## WTiS2Se2 (Cm)
optB88-vdW results
remark: doubtful: it includes the strain energy of another functional's geometry
ΔHf: -0.95 eV atom⁻¹

## TaVSi2 (R-3m)
DFT (r2SCAN) results
remark: doubtful: it includes the strain energy of another functional's geometry
ΔHf: -0.01 eV atom⁻¹

## GaB4P5 (No. 8)
DFT-PBEsol results
ΔHf: -0.31 eV atom⁻¹

## Zn6S5Se (P3m1)
PBE+D3(BJ) results
remark: doubtful: it includes the strain energy of another functional's geometry
ΔHf: -0.82 eV atom⁻¹